Simulation summary

an O vacancy with added N near the interface of amorphous Al2O3 on amorphous InGaZnO4, 5.1 Å into the amorphous Al2O3 from interface 2
functional: HSE
remark: one site in one model; includes a wider rearrangement of the stack; a lower structure may be missing; an unsure charge correction; not checked against measurements
passivation reaction energy referenced to N2 molecules, with the Fermi level at mid-gap of amorphous InGaZnO4 (negative = exothermic): 2.37 eV
ΔE_pass for NH3 → passivated defect + 3/2 H2, EF at midgap of a-InGaZnO4 (negative = exothermic): 3.49 eV

perovskite-phase SrTiO3 with Sn occupying 7 of the Ti sites in 8 formula units, one quasi-random cell, stress-free, space group P-1, pseudocubic axes a ≤ b ≤ c
functional: r2SCAN+rVV10
remark: this method missed its lab check; omits the quantum motion that keeps real SrTiO3 non-polar
soft-mode frequency (E ∥ a): 113 cm⁻¹
frequency of the b-polarised soft phonon: 244 cm⁻¹
frequency of the soft mode polarized along c: 239 cm⁻¹
fraction of the a-axis ionic permittivity due to the soft mode: 0.09
b-axis soft-mode contribution normalized to the b-axis ionic dielectric constant: 0.09
soft-mode dielectric strength normalised to the sum over all polar phonons (E ∥ c): 0.10

Ga2O3 in the amorphous phase, Ga atom (bonded to 4 O; 3.79 Å from the defect) at an O vacancy (charge 0; the missing O was bonded to 3 Ga; nearest metals Ga at 1.4 Å, Ga at 1.5 Å, Ga at 2.3 Å, Ga at 3.2 Å and Ga at 3.6 Å)
functional: HSE06 on r2SCAN geometries
remark: such values missed their lab check; a learned potential made the glass
⁷¹Ga NMR quadrupolar coupling parameter C_Q: 19.2 MHz

adsorbate-free Ag(111), etch step HBr(g) → Br (on 3 Ag) + H (on 3 Ag) (HBr breaking its H-Br bond), 1.15 nm² cell
functional: rev-vdW-DF2//r2SCAN+rVV10
remark: not checked against measurements
activation barrier relative to the adsorbed state: 0.22 eV
transition-state energy relative to the separated reactants: 0.01 eV
transition-state energy relative to the final state, ETS − EFS: 0.93 eV
overall energy barrier (largest energy rise from any state to any later state): 0.22 eV

beta-carborundum, lead on the carbon site, neutral, 1e20 defects/cm³
functional: PBEsol (partly with r2SCAN force constants) + T-matrix and Boltzmann transport
remark: the same calculation in r2SCAN missed its lab check
lattice thermal conductivity κL at 300 K in the mass-only approximation for defect scattering: 151 W/(m·K)
lattice thermal conductivity κL at 300 K including only the force-constant perturbation of the defect: 267 W/(m·K)

gas-phase AsH3⁺ formation via e⁻ + HfF4(AsH3) → HfF4 + AsH3⁺ + 2e⁻
functional: B2GP-PLYP-D3(BJ)//ωB97X-D3(BJ)
remark: not checked against measurements
Eth (thermochemical, 0 K): 10.08 eV

RuAl (space group Pm-3m), randomly placed Cl atoms on Ru sites, 6.1 per 100 lattice sites, or 12% of the Ru sites
functional: GGA-PBEsol
remark: many defects may have changed form on relaxing
rms displacement u_rms of atoms from their lattice sites: 0.22 Å
largest principal strain against the perfect crystal at equal volume (in any cell, uncertain by up to 2 points): 0.5 %

the gas-phase dissociative ionization e⁻ + IrF(CO) → Ir(CO)⁺ + F + 2 e⁻
functional: CCSD(T)//ωB97X-D3(BJ)
remark: not checked against measurements
Eth (thermochemical, 0 K): 12.76 eV

the reaction BF2* → BF* + F* on Mo(110)
functional: r2SCAN+rVV10//rev-vdW-DF2
remark: not checked against measurements
ΔrE for separately adsorbed species: -0.61 eV

polar orthorhombic (Pca21) ZrO2 with La on 3.12% of the cation sites and F on 1.56% of the anion sites, stress-free, one quasi-random Zr31LaO63F cell, single domain, axis 1 the long one and 3 along the polarization as counted from fluorite
functional: GGA-PBEsol
remark: not checked against measurements
C44: 80 GPa
C55: 79 GPa
C66: 113 GPa

alpha-quartz silicon dioxide (space group P3_221), oxygen self-interstitial, charge 0
functional: r²SCAN
remark: such values missed their lab check
O 1s BE(defective) − BE(pristine), initial state only, single atom, higher-valued of 2 kinds of site at 3.8 Å from the defect centre: 0.12 eV

amorphous Al2O3 with 7.2 OH per nm², reaction SiH2Cl2 → SiH2Cl* + Cl*, 1.11 nm² cell
functional: r2SCAN+rVV10
remark: this method missed its lab check on barriers; one patch of a glass that a learned potential made; other bonds change too; the slab has a lower form
transition-state energy relative to the separated reactants: -0.60 eV

alpha-gallium(III) nitride, copper on the gallium site, charge -1, 1 unpaired electron, no free-carrier scattering, 1e20 defects/cm³
functional: PBEsol (partly with r2SCAN force constants) + T-matrix and Boltzmann transport
remark: the same calculation in r2SCAN missed its lab check on dopants that give free carriers; the defect's scattering is probably a little low; leaves out scattering by the defect's spin or reorientation; sensitive to a small gap between the defect's levels
in-plane (⊥ c) lattice thermal conductivity at 300 K: 61.5 W/(m·K)
lattice thermal conductivity along the c axis at 300 K: 64.8 W/(m·K)

hexagonal lanthanum(III) oxide (space group P-3m1), vacancy-assisted diffusion of substitutional zirconium on lanthanum sites, path: the lowest for long-range travel within one plane, charge -2
functional: r²SCAN
remark: a rival form or path lies close; not checked against measurements
migration volume (positive if pressure raises the barrier): 8.6 Å³
∂Em/∂ε_biax in the (001) plane, tensile strain positive: -4 meV/%
smallest signed change in migration barrier per unit tensile strain over all orientations, uniaxial stress along [100]: -35 meV/%
highest change in migration barrier per unit tensile strain over all orientations, uniaxial stress along [100]: 16 meV/%

gaseous GeH3I, name: iodogermane
functional: CCSD(T)//ωB97X-D3(BJ)
vertical IE: 9.55 eV

amorphous In-Ga oxide (In:Ga = 1:2), O atom (bonded to 2 In and 1 Ga at 1.95 to 2.27 Å), defect-free, quenched sample 1
functional: r²SCAN
remark: such values missed their lab check; a learned potential made the glass
¹⁷O quadrupolar coupling constant C_Q: 5.22 MHz
EFG asymmetry parameter η: 0.56

the aqueous equilibrium [CdF3(H2O)3]⁻ ⇌ [CdF3(OH)(H2O)2]²⁻ + H⁺
functional: r2SCAN-D4/SMD//B3LYP-D4 with 12 explicit outer waters
remark: the same calculation in ωB97M-V/SMD missed its lab check; the method's mean absolute error on like measurements is 2.6 log units
acid ionization constant (pK_a) at 25 °C: 10.1

a-HfO2/a-In2O3 stack, Hf atom (bonded to 6 O at 1.96 to 2.47 Å; 3.4 Å from the defect's centre; 1.0 Å into the amorphous HfO2 from the interface) at an O vacancy with added NH (charge +2; 1.3 Å into the amorphous In2O3 from the interface) in a stack
functional: PBEsol ΔSCF on HSE06 geometries
remark: atoms' shifts narrowly missed their lab check; one small model of the interface; includes a wider rearrangement of the stack; the frozen core made Hf's shifts 21% too large in test molecules
Hf 4f CLS vs. the same atom with the defect absent: 0.15 eV
initial-state contribution to the Hf 4f core-level shift relative to the same atom without the defect: 0.18 eV
final-state term of ΔEB(Hf 4f) relative to the same atom in the defect-free model: -0.03 eV

gaseous NiCl(OMe2), name: chloro(dimethyl ether)nickel
functional: ωB97M-V//ωB97X-D3(BJ)
remark: not checked against measurements
AIE: 7.64 eV

ZB indium(III) phosphide, antimony on the indium site, charge +2, no free-carrier scattering, 1e20 defects/cm³
functional: r2SCAN + T-matrix and Boltzmann transport
remark: this method missed its lab check on dopants that give free carriers
average phonon-defect scattering rate at 0.5 THz due to the mass difference only: 0.00019 ns⁻¹
average phonon-defect scattering rate at 1 THz due to the mass difference only: 0.0046 ns⁻¹
average phonon-defect scattering rate at 1.5 THz due to the mass difference only: 0.060 ns⁻¹
average phonon-defect scattering rate at 2 THz due to the mass difference only: 0.44 ns⁻¹
average phonon-defect scattering rate at 3 THz due to the mass difference only: 0.40 ns⁻¹

diamond-cubic germanium (space group Fd-3m), interstitial aluminum (Al_{i}) diffusion, path: the lowest for long-range travel, charge +1
functional: HSE
remark: the same calculation in r2SCAN missed its lab check
lowest principal value of the migration dipole tensor, P_saddle − ⟨P_ground⟩ with the ground state averaged over its orientations (positive when it dilates the lattice): -3.5 eV
ΔP2 (ΔP1 ≤ ΔP2 ≤ ΔP3), principal values of the saddle-point elastic dipole minus the orientation-averaged ground-state dipole, positive = expansive: 4.3 eV
highest principal value of the activation elastic dipole tensor (saddle point minus orientation-averaged ground state, positive for expansion): 4.3 eV

gas-phase reaction e + SiHF → SiF + H⁺ + 2e
functional: r2SCAN-D4//ωB97X-D3(BJ)
remark: not checked against measurements
Eth (thermochemical, 0 K): 16.62 eV

gaseous NiCp(allyl), name: (allyl)(cyclopentadienyl)nickel
functional: r2SCAN-D4//ωB97X-D3(BJ)
remark: not checked against measurements
adiabatic ionisation energy to the rearranged cation: 7.34 eV
adiabatic electron affinity EA_ad: 0.18 eV

(100) surface of Si0.5Ge0.5 with each dimer capped by OH at silicon and H at germanium, the groups alternating sides along the row, O atom (in Cl2HMoO2; bonded to Mo; accepting an H bond from O) of reacted MoO2Cl2 (split into Cl2MoO (on Ge and H) and O (on Ge and Si)), coverage 0.82 per nm²
functional: PBEsol ΔSCF on r2SCAN+rVV10 geometries
remark: its lab check passed, but had no case like this; one random arrangement of the alloy; other products may be lower; less sure, as electrons probably drifted into a level that the hole pulls down
O 1s core ionization energy (relative to the vacuum level of the surface with no adsorbate, calibrated using one experimental peak): 535.71 eV

Ge-H oxidation of Ge(GeH3)(OH)2-H (Ge cluster model) by H2O2(aq), 3 further explicit waters, etchant at 1 mol/L, one-step oxidation
functional: LC-ωPBE-D3(BJ)/SMD//B3LYP-D4
remark: this method missed its lab check
G(reactant complex) − G(separated reactants) at 25 °C: 19.9 kJ mol⁻¹
activation free energy ΔG‡ with respect to the isolated reactants for Ge–H/O–O cleavage and Ge–O/H–O formation with 4 H transferred at 25 °C: 188.0 kJ mol⁻¹
free energy of the product complex with respect to the isolated reactants at 25 °C: -360.9 kJ mol⁻¹

Ti3AlC2 (titanium aluminium carbide 312) (space group P6_3/mmc), r2SCAN structure
functional: r²SCAN
average Fermi velocity: 4.48 ×10⁵ m/s

gas-phase dissociation PdH(acac)⁻ → Pd(acac) + H⁻, acac: acetylacetonato
functional: ωB97M-V//ωB97X-D3(BJ)
remark: not checked against measurements
E_diss at 0 K: 3.11 eV

an isolated pair of neutral He and Tc atoms, lowest electronic state found, relative to the separate atoms
functional: scalar-relativistic r2SCAN
remark: not checked against measurements; r2SCAN's free Tc atom has a configuration that isn't the lowest in CCSD(T)
pair interaction energy at an interatomic distance of 0.6 Å: 118.1 eV
pair interaction energy at an interatomic distance of 0.7 Å: 70.04 eV
pair interaction energy at an interatomic distance of 0.8 Å: 43.07 eV
pair interaction energy at an interatomic distance of 0.9 Å: 26.97 eV
pair interaction energy at an interatomic distance of 1 Å: 16.97 eV
pair interaction energy at an interatomic distance of 1.1 Å: 10.70 eV

H2 adsorbed on hydroxylated wurtzite ZnO(10-10), with 3.0 terminal OH, 3.0 bridging OH and 3.0 H2O per nm², coverage 0.75 per nm², intact
functional: r2SCAN+rVV10
Q_Bader(adsorbate), net: 0.00 e
VL shift upon adsorption: -0.01 eV

the gas-phase dissociative electron attachment e⁻ + RuI2(CO) → RuI(CO)⁻ + I
functional: r2SCAN-D4//ωB97X-D3(BJ)
remark: not checked against measurements
Eth (thermochemical, 0 K): 0.00 eV

amorphous phase of In-Ga-Zn-O with 3:1:2 cation stoichiometry, Ga atom (bonded to 4 O; 3.37 Å from the defect) at interstitial H (charge +1; as a hydroxyl; nearest metals Zn at 2.4 Å, In at 2.7 Å, In at 2.7 Å, In at 2.7 Å and Ga at 3.4 Å)
functional: LAK on r2SCAN geometries
remark: such values missed their lab check; a learned potential made the glass
⁷¹Ga NMR quadrupolar coupling parameter C_Q: -12.8 MHz

gas-phase reaction e + AlH2(CF3) → AlH(CF3) + H⁺ + 2e
functional: r2SCAN-D4//ωB97X-D3(BJ)
remark: not checked against measurements
Eth (thermochemical, 0 K): 17.01 eV